InGaAl4N6 (P3m1) by SevenNet-0 (machine-learned potential) -> elastic stiffness c44 81.78 GPa
PdPtSe4O10 (P-1) by rVV10 -> volume 15 Å³/atom
Mg2In2O5 (C2/m) by SevenNet-l3i5+D3(BJ) (machine-learned potential) -> compression modulus 121 GPa
Ga2TeSe (R3m), -2% equibiaxial strain in (0001) by DFT-LDA (remark: without LO-TO splitting) -> highest Γ-point phonon frequency 309 1/cm